Calculated properties

When Al₂Ru₂LaB (space group P4/mmm, No. 123) is calculated with DFT-r2SCAN, the elastic compliance sum S11 + S12 at 0 K is 2.52 1/TPa, the s13(0 K) is -0.58 1/TPa and the s33(0 K) is 4.85 1/TPa. When Ti₂MgO₄ (space group I4₁/a, No. 88) is calculated with r2SCAN+U, the elastic compliance sum S11 + S12 at 0 K is 4.12 1/TPa, the s13(0 K) is -2.30 1/TPa and the s33(0 K) is 7.29 1/TPa. We ran DFT-r2SCAN on D022 Al₃Ti and found that its elastic compliance sum S11 + S12 at 0 K is 3.65 1/TPa, its s13(0 K) is -0.76 1/TPa and its s33(0 K) is 4.62 1/TPa. We ran r2SCAN+U on perovskite TiYO₃ (space group Pnma, No. 62) and found that its s11(0 K) is 5.73 1/TPa, its s22(0 K) is 6.09 1/TPa, its s33(0 K) is 4.87 1/TPa, its s12(0 K) is -2.74 1/TPa, its s13(0 K) is -2.06 1/TPa and its s23(0 K) is -0.76 1/TPa.